Calculated properties

compound, method, density of states within about 0.4 eV of the Fermi level [states/eV per atom]
full-Heusler ScPd2Pb, r²SCAN, 0.462